mixed H/F-terminated Si(111) obtained by exchanging 5.2 H per nm² for F on the fully H-capped top Si atoms, one impact of a neutral 50 eV Ar atom, incident along the normal, on a line that passes 1.28 Å from F 1.6 Å above the top and 1.25 Å from Si 0.1 Å below the top, slab at 0 K, at the moment of the greatest force on the projectile by PBEsol on r²SCAN geometries (remark: not checked against measurements; one trajectory, not a mean) => relative potential energy (reference: substrate at rest, projectile far from the surface) 23.06 eV
non-crystalline SiO2 with Si-CH3 groups at 4.1 per nm², one impact of a neutral 25 eV Xe atom, incident along the normal, on a line that passes 0.98 Å from H 1.2 Å above the top and 1.54 Å from H 1.4 Å above the top, slab at 0 K, at the moment of the greatest force on the projectile by RPBE on r²SCAN geometries (remark: not checked against measurements; one trajectory, not a mean; a learned potential made the glass) => relative potential energy (reference: substrate at rest, projectile far from the surface) 7.11 eV